Simulation summary

| compound | case | theory | remark | initial-state Mg 2p binding-energy shift from the perfect crystal (mean over 2 atoms 3.2 Å from the defect's centre) [eV] | initial-state Mg 2p binding-energy shift from the perfect crystal (mean over 2 atoms 3.8 Å from the defect's centre) [eV] | initial-state Mg 2p binding-energy shift from the perfect crystal (one atom 4.3 Å from the defect's centre) [eV] | initial-state Mg 2p binding-energy shift from the perfect crystal (mean over 2 atoms 4.5 Å from the defect's centre) [eV] | initial-state Mg 2p binding-energy shift from the perfect crystal (mean over 2 atoms 5.3 Å from the defect's centre) [eV] |
|---|---|---|---|---|---|---|---|---|
| rock-salt MgO | Al(Mg)–V(Mg) pair, net charge -1 e | r2SCAN | such values missed their lab check, which had only other elements | -0.24 | -0.54 | -0.52 | -0.66 | -0.65 |